Within DFT (PBEsol), the (110) surface of HfTiO₄ (hafnium titanate) in I4₁md (4.7 Å film) is found to have a surface energy of 1.01 J/m².
The (0001) surface of AgAu₂ in P3̄m1 (7.0 Å film) was studied in EAM (force field), where its surface energy equals 1.12 J/m².
The (110) surface of galena (PbS) in Fm-3m (10.4 Å film) was studied in DFT-LDA, where its surface energy equals 0.65 J/m².
The (010) surface of AuAlS3 in Cc (11.3 Å film) was studied in DFT (PBE) (remark: doubtful: it includes the strain energy of another functional's geometry), where its surface energy equals 0.39 J/m².
Within PET-MAD-S 1.6 (machine-learned potential), the (100) surface of V₂Nb₃TaC₆ in C2/m (13.8 Å film) is found to have a surface energy of 3.34 J/m².
The (100) surface of beta-gallia (11.8 Å film) was studied in DFT-LDA, where its surface energy equals 0.74 J/m².
Within DFT-LDA, the (100) surface of GaAlAs₂ in P4̄m2 (18.3 Å film) (remark: doubtful: it includes the strain energy of another functional's geometry) is found to have a surface energy of 0.88 J/m².
The (0001) surface of AlGaO₃ in R3̄ (4.5 Å film) was studied in DFT-LDA (remark: doubtful: it includes the strain energy of another functional's geometry), where its surface energy equals 1.34 J/m².
Within DFT (PBEsol), the (101̄0) surface of L1₁-ordered CuPt (3.9 Å film) is found to have a surface energy of 2.07 J/m².
Within r2SCAN meta-GGA, the (100) surface of rutile stannic oxide (9.7 Å film) (remark: doubtful: it includes the strain energy of another functional's geometry) is found to have a surface energy of 1.47 J/m².
The (112̄0) surface of GaInNSb in R3m (5.8 Å film) was studied in SevenNet-l3i5 (machine-learned potential), where its surface energy equals 0.36 J/m².
Within DFT (PBEsol), the (110) surface of B2 PdMg (4.5 Å film) is found to have a surface energy of 1.32 J/m².
The (001) surface of MoTi₂Si₆ in C222 (12.9 Å film) was studied in r2SCAN meta-GGA, where its surface energy equals 2.07 J/m².
The (11-20) surface of HgZnSe2 in P3m1 (4.1 Å film) was studied in PET-MAD-S 1.6 (machine-learned potential), where its surface energy equals 0.22 J/m².
Experiment gives Ag (Fm-3m) a mean surface energy of 1.14 J/m² (crystal-vapour). The (0001) surface of hcp elemental silver in P6₃/mmc (9.6 Å film) was studied in PET-OMat-S (machine-learned potential), where its surface energy equals 0.70 J/m².
The (110) surface of beta-lutetium pyrosilicate (5.3 Å film) was studied in PET-OMAD-S (machine-learned potential), where its surface energy equals 0.88 J/m².